We ran r²SCAN+rVV10 with HSE06 band edges on Cr replacing Mg in cubic Mg3CdTe4 (P-43m, cubic) (an ordered alloy, with the pure elements as reservoirs) (remark: not checked against measurements) and found that its formation energy with Fermi level in mid gap is 2.21 eV and its most stable charge with Fermi level in mid gap is 0.00 e.
When interstitial Ag in Aurivillius-phase SrBi2Ta2O9 (Cmc21) (with the pure elements as reservoirs) is calculated with HSE06 (remark: a lower state may be missing; not checked against measurements), the formation energy with Fermi level in mid gap is 1.81 eV, the most stable charge with Fermi level in mid gap is 1 e, the formation energy with Fermi level at valence band top (charge +3) is -2.11 eV and the formation energy with Fermi level at valence band top (charge +1) is -0.07 eV.
We ran r²SCAN with HSE06 band edges on Pd replacing Sc in monoclinic ScAl7N8 (Cm, monoclinic) (an ordered alloy, with the pure elements as reservoirs) (remark: not checked against measurements) and found that its formation energy with Fermi level in mid gap is 7.18 eV and its most stable charge with Fermi level in mid gap is 0.00 e.
We ran r²SCAN with HSE06 band edges on interstitial C in cubic MgZn7Se8 (F-43m, cubic) (an ordered alloy, with the pure elements as reservoirs) (remark: a lower state may be missing; not checked against measurements) and found that its formation energy with Fermi level in mid gap is 5.39 eV and its most stable charge with Fermi level in mid gap is 0.00 e.
We ran r²SCAN with HSE06 band edges on Sr replacing Mg in rutile magnesium fluoride (with the pure elements as reservoirs) (remark: not converged with the cell's size; not checked against measurements) and found that its formation energy with Fermi level in mid gap is 0.45 eV and its most stable charge with Fermi level in mid gap is 0.00 e.
We ran r²SCAN with HSE06 band edges on Cr replacing Al in cubic InAl3As4 (P-43m, cubic) (an ordered alloy, with the pure elements as reservoirs) (remark: not checked against measurements) and found that its formation energy with Fermi level in mid gap is 1.75 eV and its most stable charge with Fermi level in mid gap is 0.00 e.
We ran rev-vdW-DF2 with HSE06 band edges on Mn replacing Ge in cristobalite-like germanium diselenide (I-42d, tetragonal) (with the pure elements as reservoirs) (remark: not checked against measurements) and found that its formation energy with Fermi level in mid gap is 0.24 eV and its most stable charge with Fermi level in mid gap is -1 e.
When Mo replacing Al in tetragonal GaAlSb2 (P-4m2, tetragonal) (an ordered alloy, with the pure elements as reservoirs) is calculated with HSE06 (remark: a hybrid suits this metal reservoir poorly; not checked against measurements), the formation energy with Fermi level in mid gap is 3.15 eV, the most stable charge with Fermi level in mid gap is 0.00 e, the formation energy with Fermi level at valence band top (charge +1) is 2.65 eV, the formation energy with Fermi level at valence band top (charge 0) is 3.15 eV and the formation energy with Fermi level at valence band top (charge -1) is 4.05 eV.